Calculated properties

Calculations on interstitial H in Li3AlN2 (space group Ia-3) with the study of a defect (r2SCAN, against HSE06's band edges) yield a formation energy of interstitial H⁺ with the Fermi level at the valence band maximum of -0.63 eV and a defect formation energy (DFE) with EF at the center of the band gap, under defect-favoring growth conditions of 1.45 eV.
Calculations on an interstitial hydrogen atom (H_i) in Cs2LiSbCl6 (space group Fm-3m, cubic) with the study of a defect (r2SCAN+rVV10, against HSE06's band edges) yield a formation energy of interstitial H⁺ with the Fermi level at the valence band maximum of 0.04 eV and a defect formation energy (DFE) with EF at the center of the band gap, under defect-favoring growth conditions of 1.91 eV.